Simulation summary

| compound | space group | method | DOS within ~0.4 eV of E$_{F}$ [states/eV per atom] | spin polarization around the Fermi energy [%] | largest local spin magnetic moment μ$_{spin}$ [μ_B] | Hill shear modulus [GPa] | modulus of elasticity (Hill average) [GPa] | ν$_{VRH}$ |
|---|---|---|---|---|---|---|---|---|
| Np4As3P | Im-3m | GGA-PBEsol | 2.371 | 89.49 | 3.468 | 31.47 | 86.36 | 0.372 |